First-principles data

At the r²SCAN level, PtS₇Sn₃Te (R3m) shows a theoretical widest gap near the Fermi level of 0.601 eV and a theoretical gap between filled and empty levels of 0.601 eV.
When undoped GeO2 (rutile, P42/mnm) is measured, the optical gap is 5.35 eV (direct-allowed transition). According to LAK, a Te dopant on a Ge site (Te_{Ge}) in rutile germania (1 in every 16 substituted) has a theoretical widest gap near the Fermi level of 1.423 eV and a theoretical gap between filled and empty levels of 1.423 eV.
At the HSE level, a Te dopant on a Se site (Te_{Se}) (site 1 of 2) in Pb₈S₅Se₃ (P2/m) (1 in every 6 substituted) shows a theoretical widest gap near the Fermi level of 0.783 eV and a theoretical gap between filled and empty levels of 0.783 eV.
At the r²SCAN level, a neutral missing Sb atom (V_{Sb}) in As₃In₄Sb (I4̄2m) (32-atom host supercell) shows a theoretical widest gap near the Fermi level of 0.266 eV and a theoretical gap between filled and empty levels of 0.000 eV.
At the PBEsol+D3 level, a Cu dopant on a Zn site (Cu_{Zn}) in potassium tetrabromozincate (P2₁/m) (25% Cu doping) shows a theoretical widest gap near the Fermi level of 2.970 eV and a theoretical gap between filled and empty levels of 0.101 eV.
At the mBEEF level, AlCl₆Cs₂Li (Fm3̄m) shows a theoretical widest gap near the Fermi level of 4.901 eV and a theoretical gap between filled and empty levels of 4.901 eV.
At the BEEF-vdW level, an Au dopant on a Nb site (Au_{Nb}) in palmierite-type Ba₃Nb₂O₈ (1 in every 4 substituted) shows a theoretical widest gap near the Fermi level of 2.752 eV and a theoretical gap between filled and empty levels of 0.000 eV.
At the GGA-PBEsol level, a Zn dopant on an In site (Zn_{In}) in Cl₆Fr₂InLi (Fm3̄m) (1 in every 4 substituted) (remark: doubtful: the moment doesn't fit the electron count, so bands are partly filled on this k-mesh) shows a theoretical widest gap near the Fermi level of 2.877 eV and a theoretical gap between filled and empty levels of 0.000 eV.
At the HSE level, a neutral Te antisite on the Sb site (Te_{Sb}) in rhombohedral GST-427 (52-atom host supercell) shows a theoretical widest gap near the Fermi level of 0.322 eV and a theoretical gap between filled and empty levels of 0.000 eV.
According to LDA+U, a neutral missing Ti atom (V_{Ti}) (site 1 of 3) in O₈SiTi₃ (Pm) (24-atom host supercell) has a theoretical widest gap near the Fermi level of 2.561 eV and a theoretical gap between filled and empty levels of 0.000 eV.
According to HSE, a neutral missing I atom (V_{I}) in Ag₂FH₂IO (P2₁) (28-atom host supercell) (remark: doubtful) has a theoretical widest gap near the Fermi level of 1.239 eV.
At the HSE03 level, Na5NpO6 (C2/m) shows a theoretical widest gap near the Fermi level of 2.976 eV and a theoretical gap between filled and empty levels of 2.976 eV.